DFT results

CaPdSb (Pnma, no. 62)
functional: DFT (r2SCAN)
density ρ: 6.56 g/cm^3
energy above the lowest-energy combination of other phases: -54 meV/atom
atomisation energy per atom: 3.92 eV per atom
D(EF): 0.46 per eV per atom

Hf2CH2 (P-3m1, no. 164)
functional: DFT (r2SCAN)
elongation of the crystal's equilibrium form: 1
flatness of the equilibrium crystal shape: 1.61
fraction of the Wulff shape covered by the predominant {hkl} family: 65 %
weighted surface energy γ̄ (Wulff shape): 1.65 J/m2
formation energy ΔEf for a 5 nm crystallite: -0.738 eV per atom
Wulff shape sphericity Ψ: 0.81

InSiSe3 (P-31m)
functional: DFT (r2SCAN)
calculated VBM–CBM gap: 1.4 eV

beta-B3Ba3O9Y
functional: DFT (r2SCAN)
density ρ: 4.88 g/cm^3
energy above the lowest-energy combination of other phases: 6 meV/atom
atomisation energy per atom: 6.56 eV per atom